When SrMg$_5$Bi$_4$ in P$\bar{3}$m1 is calculated with r2SCAN+rVV10, the formation energy is -0.53 eV atom⁻¹.

When Bi$_2$CdGeO$_6$ in P2$_1$/c is calculated with DFT (r2SCAN), the formation energy is -1.49 eV atom⁻¹.

When Ba$_4$IrAg in C2/c is calculated with DFT (r2SCAN), the formation energy is -0.18 eV atom⁻¹.

When FrK$_5$Cl$_6$ in C2/m is calculated with r2SCAN+rVV10, the formation energy is -2.26 eV atom⁻¹.

We ran DFT (r2SCAN) on BaPdAgSn$_2$ in P4/nmm and found that its formation energy is -0.59 eV atom⁻¹.

When YRuIn$_3$ in Pm$\bar{3}$m is calculated with DFT (r2SCAN), the formation energy is -0.42 eV atom⁻¹.

We ran DFT (r2SCAN) on HfNbAl4 in F-43m and found that its formation energy is -0.43 eV atom⁻¹.

We ran DFT (r2SCAN) on Rb$_3$Ag$_2$O$_4$ in Cmcm and found that its formation energy is -0.89 eV atom⁻¹.

When Mn$_2$F$_7$ in P$\bar{1}$ is calculated with r2SCAN+U+rVV10, the formation energy is -2.49 eV atom⁻¹.

We ran DFT (r2SCAN) on PuMg$_2$As$_2$ in P$\bar{3}$m1 and found that its formation energy is -1.00 eV atom⁻¹.

We ran DFT (r2SCAN) on Zr$_4$GaAsN$_2$ in P$\bar{6}$m2 and found that its formation energy is -1.38 eV atom⁻¹.

We ran DFT (r2SCAN) on Ta$_3$NbPt in P2$_1$/m and found that its formation energy is -0.32 eV atom⁻¹.

We ran DFT (r2SCAN) on LiPdH in P4/mmm and found that its formation energy is -0.40 eV atom⁻¹.

When Ni$_5$Cu$_2$Zn$_5$ in C2/m is calculated with DFT (r2SCAN), the formation energy is -0.15 eV atom⁻¹.

We ran DFT (r2SCAN) on MoIn4 in Im-3m and found that its formation energy is -0.06 eV atom⁻¹.

We ran DFT (r2SCAN) on CsNa$_2$CrH$_6$ in Pnnm and found that its formation energy is -0.24 eV atom⁻¹.

When K2SiCl6 in Fm-3m is calculated with r2SCAN+rVV10, the formation energy is -1.83 eV atom⁻¹.

When Rb$_2$CdSiTe$_4$ in I$\bar{4}$2m is calculated with r2SCAN+rVV10, the formation energy is -0.75 eV atom⁻¹.

We ran DFT (r2SCAN) on LiSr$_3$RhO$_6$ in R$\bar{3}$c and found that its formation energy is -2.31 eV atom⁻¹.

When SrCr2B6 in Immm is calculated with DFT (r2SCAN), the formation energy is -0.38 eV atom⁻¹.

We ran DFT (r2SCAN) on alpha-AgF$_2$ in Pbca and found that its formation energy is -1.33 eV atom⁻¹. Experimentally, it has a formation enthalpy of -354 kJ/mol (298.15 K).

When HfZr$_2$TiN in P4/mmm is calculated with DFT (r2SCAN), the formation energy is -0.78 eV atom⁻¹.

We ran DFT (r2SCAN) on Li$_4$CaN$_2$ in I4$_1$/amd and found that its formation energy is -0.59 eV atom⁻¹.

When Hf$_4$AgIn in Cmmm is calculated with DFT (r2SCAN), the formation energy is -0.14 eV atom⁻¹.